Simulation summary

r2SCAN gives trigonal La2O2Se [P-3m1, #164] (at a pressure of 2 GPa) (remark: without LO-TO splitting) a highest zone-center phonon frequency of 395 cm-1.

MACE-MPA-0+D3(BJ) (machine-learned potential) gives rhombohedral Ga2PSb [R3m, #160] (remark: without LO-TO splitting) a highest zone-center phonon frequency of 366 cm-1.

HSE06 gives tetragonal Al2MgSe4 [I-42m, #121] (remark: doubtful: it includes the strain energy of another functional's geometry) a formation energy of -1.13 eV/atom.

SCAN+rVV10 gives tetragonal AlTaHf2 [P4/mmm, #123] a density of states within about 0.2 eV of the Fermi level of 1.022 states/eV per atom and a mean Fermi velocity of 3.062 10⁵ m/s.